SnSiO$_{4}$(100) surface in P$\bar{4}$2$_{1}$m, t$_{film}$ = 4.5 Å by PBE => average nearest-neighbor distance 1.702 angstrom, slab thickness between the outermost nuclei 4.064 angstrom, minimum interatomic distance 1.641 angstrom
beta-lead(II) oxide in Pbcm, sheet, 2 monolayers by r2SCAN+D3(BJ) => average nearest-neighbor distance 2.228 angstrom, vertical distance between the top and bottom atoms 8.724 angstrom, mean interlayer spacing ⟨d⟩ 5.997 angstrom
HfTiN$_{2}$(10$\bar{1}$0) surface in P$\bar{3}$m1, t$_{film}$ = 5.3 Å by PBE => average nearest-neighbor distance 2.099 angstrom, slab thickness between the outermost nuclei 3.847 angstrom, minimum interatomic distance 2.064 angstrom
ZrO2, (100) film, about 8 Å thick, with Se for the outermost O by PBEsol => average nearest-neighbor distance 2.333 angstrom, vertical distance between the top and bottom atoms 7.775 angstrom, first-neighbor distance from a substitutional site to the film's host atoms 2.883 angstrom
Co$_{2}$Sb(100) surface in P4/nmm, t$_{film}$ = 7.4 Å by PBEsol => average nearest-neighbor distance 2.432 angstrom, slab thickness between the outermost nuclei 5.721 angstrom, minimum interatomic distance 2.341 angstrom
AgGaNBr(11$\bar{2}$0) surface in R3m, t$_{film}$ = 10.0 Å by PBEsol => average nearest-neighbor distance 2.089 angstrom, slab thickness between the outermost nuclei 11.78 angstrom, minimum interatomic distance 1.851 angstrom
CdFeBr$_{4}$ in C2/m, sheet, 2 monolayers by rVV10 => average nearest-neighbor distance 2.691 angstrom, vertical distance between the top and bottom atoms 9.341 angstrom, mean interlayer spacing ⟨d⟩ 6.208 angstrom
IrPdSi2 in Pmn21, (010) surface, 10.8 Å film by PBEsol => average nearest-neighbor distance 2.397 angstrom, slab thickness between the outermost nuclei 9.773 angstrom, minimum interatomic distance 2.329 angstrom
L12 ScIn$_{3}$(111) surface, t$_{film}$ = 7.7 Å by PBEsol => average nearest-neighbor distance 3.088 angstrom, slab thickness between the outermost nuclei 5.461 angstrom, minimum interatomic distance 3.020 angstrom
Ga$_{2}$AlSb$_{3}$(11$\bar{2}$0) surface in P3m1, t$_{film}$ = 6.6 Å by PBE => average nearest-neighbor distance 2.688 angstrom, slab thickness between the outermost nuclei 4.931 angstrom, minimum interatomic distance 2.675 angstrom
zinc-blende ZnS(110) surface in F$\bar{4}$3m, t$_{film}$ = 7.6 Å by r²SCAN => average nearest-neighbor distance 2.272 angstrom, slab thickness between the outermost nuclei 6.003 angstrom, minimum interatomic distance 2.256 angstrom
CoNiAl2 in P21, (100) surface, 13.8 Å film by PBE => average nearest-neighbor distance 2.402 angstrom, slab thickness between the outermost nuclei 12.28 angstrom, minimum interatomic distance 2.354 angstrom
InGaAlP3 in P3m1, (11-20) surface, 7.9 Å film by PBEsol => average nearest-neighbor distance 2.365 angstrom, slab thickness between the outermost nuclei 6.775 angstrom, minimum interatomic distance 2.325 angstrom
Na3N in P6/mmm, (11-20) surface, 8.9 Å film by PBEsol => average nearest-neighbor distance 2.366 angstrom, minimum interatomic distance 2.359 angstrom
B$_{3}$N$_{2}$P(010) surface in Cm, t$_{film}$ = 4.0 Å by PBE => average nearest-neighbor distance 1.469 angstrom, slab thickness between the outermost nuclei 3.534 angstrom, minimum interatomic distance 1.287 angstrom
InGaNAs(11$\bar{2}$0) surface in P3m1, t$_{film}$ = 5.7 Å by PBE => average nearest-neighbor distance 2.098 angstrom, slab thickness between the outermost nuclei 4.625 angstrom, minimum interatomic distance 1.861 angstrom